First-principles data

O_C–H_i in 4H-silicon carbide (quasi-cubic (k) C site, total magnetic moment 0 μB for q = +1 and 1 μB for q = 0, metastable configuration for q = +1) was studied in HSE (remark: from an extrapolated curve; such values missed their lab check), where its Franck–Condon relaxation energy in charge state 0 after a vertical transition from charge state +1 equals 0.45 eV and its Huang–Rhys S of the final charge state 0 after a vertical transition at the geometry of charge state +1 equals 9.7. Te_As–V_Ga in zinc-blende gallium arsenide (space group F-43m, No. 216) (spin magnetic moments of 1 and 0 μB in charge states -1 and -2, respectively) was studied in DD-r2SCAN (remark: from an extrapolated curve; such values missed their lab check), where its Franck–Condon relaxation energy in charge state -1 after a vertical transition from charge state -2 equals 0.13 eV and its Huang–Rhys S of the final charge state -1 after a vertical transition at the geometry of charge state -2 equals 11. Within HSE, the V_Y defect in bixbyite yttrium oxide (Y site with O coordination number 6 and average bond distance 2.28 Å, supercell moment 1 μB for charge 0, 0 μB for charge -1) (remark: one charge is never the lowest (negative U); such values missed their lab check) is found to have a Franck–Condon relaxation energy in charge state 0 after a vertical transition from charge state -1 of 1.50 eV, a Huang–Rhys S of the final charge state 0 after a vertical transition at the geometry of charge state -1 of 37, an energy of the effective phonon mode at charge 0, 1D configuration coordinate for the 0/-1 transition of 37 meV, a Franck–Condon relaxation energy in charge state -1 after a vertical transition from charge state 0 of 1.60 eV, a Huang–Rhys S of the final charge state -1 after a vertical transition at the geometry of charge state 0 of 40 and an energy of the effective phonon mode at charge -1, 1D configuration coordinate for the 0/-1 transition of 36 meV. Li_Ga–S_N in wurtzite gallium nitride (space group P6_3mc, No. 186) (spin magnetic moments of 2 and 1 μB in charge states +1 and 0, respectively) was studied in DD-r2SCAN (remark: from an extrapolated curve; such values missed their lab check), where its Franck–Condon relaxation energy in charge state +1 after a vertical transition from charge state 0 equals 0.63 eV and its Huang–Rhys S of the final charge state +1 after a vertical transition at the geometry of charge state 0 equals 16. Li_Zn–N_O in InGaZnO4 (IGZO) (space group P2/m, No. 10) (cation-ordered structure, O site coordinated by 2 Ga + 2 Zn, average distance 1.99 Å, total magnetic moment 1 μB for q = +3 and 2 μB for q = +2, metastable configuration for q = +2) was studied in HSE (remark: one charge is never the lowest (negative U); such values missed their lab check), where its Franck–Condon relaxation energy in charge state +3 after a vertical transition from charge state +2 equals 1.44 eV, its Huang–Rhys S of the final charge state +3 after a vertical transition at the geometry of charge state +2 equals 51, its energy of the effective phonon mode at charge +3, 1D configuration coordinate for the +3/+2 transition equals 25 meV, its energy of the effective phonon mode at charge +2, 1D configuration coordinate for the +3/+2 transition equals 25 meV and its emission bandwidth at 0 K for hole capture by a center of charge +2 equals 0.51 eV. S_O–Sn_Si in alpha-quartz silica (total spin moment of 1 μB in the +3 charge state and 0 μB in the +2 charge state, with a metastable structure in the +3 charge state) was studied in DD-r2SCAN (remark: it has rearranged away from the named sites; one charge is never the lowest (negative U); an unsure charge correction; such values missed their lab check), where its Franck–Condon relaxation energy in charge state +3 after a vertical transition from charge state +2 equals 1.30 eV, its Huang–Rhys S of the final charge state +3 after a vertical transition at the geometry of charge state +2 equals 45, its energy of the effective phonon mode at charge +3, 1D configuration coordinate for the +3/+2 transition equals 23 meV, its Franck–Condon relaxation energy in charge state +2 after a vertical transition from charge state +3 equals 1.39 eV, its Huang–Rhys S of the final charge state +2 after a vertical transition at the geometry of charge state +3 equals 48 and its energy of the effective phonon mode at charge +2, 1D configuration coordinate for the +3/+2 transition equals 23 meV. N on O's site in HfO2 (space group Pca21) (on the O site with 4 Hf neighbours at a mean 2.18 Å, net spin 0 μB at charge +5 and 1 μB at charge +4, in a metastable form at charge +5) was studied in HSE (remark: it has rearranged away from the named sites; one charge is never the lowest (negative U); an unsure charge correction; a lower structure may be missing; such values missed their lab check), where its Franck–Condon relaxation energy in charge state +5 after a vertical transition from charge state +4 equals 1.18 eV, its Huang–Rhys S of the final charge state +5 after a vertical transition at the geometry of charge state +4 equals 36, its energy of the effective phonon mode at charge +5, 1D configuration coordinate for the +5/+4 transition equals 28 meV, its Franck–Condon relaxation energy in charge state +4 after a vertical transition from charge state +5 equals 1.44 eV, its Huang–Rhys S of the final charge state +4 after a vertical transition at the geometry of charge state +5 equals 41 and its energy of the effective phonon mode at charge +4, 1D configuration coordinate for the +5/+4 transition equals 31 meV. In on C's site in C (space group Fd-3m) (net spin 1 μB at charge 0 and 0 μB at charge -1) was studied in DD-r2SCAN (remark: such values missed their lab check), where its Franck–Condon relaxation energy in charge state 0 after a vertical transition from charge state -1 equals 0.18 eV, its Huang–Rhys S of the final charge state 0 after a vertical transition at the geometry of charge state -1 equals 2.3, its energy of the effective phonon mode at charge 0, 1D configuration coordinate for the 0/-1 transition equals 80 meV, its Franck–Condon relaxation energy in charge state -1 after a vertical transition from charge state 0 equals 0.19 eV, its Huang–Rhys S of the final charge state -1 after a vertical transition at the geometry of charge state 0 equals 2.3 and its energy of the effective phonon mode at charge -1, 1D configuration coordinate for the 0/-1 transition equals 86 meV.